Simulation summary

| Compound | System | Method | Remark | Result |
|---|---|---|---|---|
| 4H-SiC(000-1), with one H on each top C atom | recoil ejection of CH from the surface, outward momentum normal to the surface imparted to the entire CH moiety, attached via 3 C–Si bonds with its C lying 1.10 Å beneath the topmost atom, 0.98 nm² simulation cell, 0 K | r2SCAN molecular dynamics | not checked against measurements; the threshold for a recoil of one of its atoms alone could be quite different | threshold recoil energy 11.8 eV; ratio of the threshold recoil energy to the frozen-atom removal energy 1.12 |
| bare monoclinic HfO2(-111) | surface Hf atom (bonded to 6 O and 2 H, and to B of the adsorbate; 1.3 Å below the adsorbate-free surface's top heavy atom) beside reacted B2H6 (rearranged), coverage 0.76 per nm² | r2SCAN on r2SCAN+rVV10 geometries | other products may be lower | Bader charge of Hf (ground state) 2.62 e; Bader charge of Hf (with the core hole, counting its charge) 2.73 e |
| reaction MoOCl4* + SiH3* → MoOCl3* + SiH3Cl* on Mo/Si-terminated tetragonal MoSi2(110) | - | harmonic transition-state theory on optB88-vdW//rev-vdW-DF2 | the same calculation in rev-vdW-DF2 missed its lab check on barriers; the barrier may be too low, as DFT didn't follow the whole path | log10 of the forward rate constant in s⁻¹ (200 °C, per site at unit coverages) 9.3; log10 of the forward rate constant in s⁻¹ (300 °C, per site at unit coverages) 9.9; log10 of the forward rate constant in s⁻¹ (400 °C, per site at unit coverages) 10.3; log10 of the backward rate constant in s⁻¹ (300 °C, per site at unit coverages) 4.6 |
| gas-phase dissociative ionization e⁻ + ZrCpMe → ZrMe + Cp⁺ + 2 e⁻ | - | ωB97M-V//ωB97X-D3(BJ) | not checked against measurements; a ground state's spin is unsure | thermochemical threshold energy at 0 K 12.81 eV |
| substrate-free SnO2 film (tetragonal rutile, P42/mnm) with (001) orientation and 3 layers of cations | adsorbate-free | r2SCAN+rVV10 | not checked against measurements | mean bond length of O bound to 2 cations (at the surface) 2.07 Å; mean Bader charge of O bound to 2 cations (at the surface) -1.15 e |
| argutite (GeO2) | fluorine at the oxygen position (F_O), charge-state-specific ground-state geometry | HSE06 | not checked against measurements | change in formation energy at a hydrostatic volume change of -1.5% (charge +1, Fermi level at the valence band top) 42 meV; change in formation energy at a hydrostatic volume change of +1.5% (charge +1, Fermi level at the valence band top) -45 meV; change in formation energy at -2% biaxial strain in the (001) plane (charge +1, Fermi level at the valence band top) 49 meV; change in formation energy at +2% biaxial strain in the (001) plane (charge +1, Fermi level at the valence band top) -106 meV; change in formation energy at -1% strain under uniaxial stress along [100] (charge +1, Fermi level at the valence band top) 3 meV; change in formation energy at +1% strain under uniaxial stress along [100] (charge +1, Fermi level at the valence band top) -18 meV |
| SiO2(101) (α-cristobalite, 4.9 single silanols/nm²) | band of the bend of OH bonded to Si (mixed with the Si-O stretch of OH bonded to Si; the higher in wavenumber of 2 such; one mode per cell) at the reacting site after the step O-H* + SiH2I2 → O-SiH2I* + HI, lateral cell size 1.6 nm² | r2SCAN+rVV10 | such values missed their lab check in r2SCAN+rVV10; the product may have lower forms | harmonic wavenumber 907 cm-1 |
| gas-phase reaction Hf(NEtMe)(OMe)3 → Hf(NHMe)(OMe)3 + C2H4 | - | PBE0-D3(BJ) | not checked against measurements | activation enthalpy at 298 K (one step) 274.1 kJ/mol; activation entropy at 298 K and 1 bar (one step) -8 J/(mol K) |